formula & system & theory & nearest Si–Ta separation [angstrom] \\
\hline
one Si_N substitutional defect at 0.8 Å depth under the ε-TaN(10$\bar{1}$1) surface with N termination & Si displaced from the lattice site after relaxation & rev-vdW-DF2 & 2.57 \\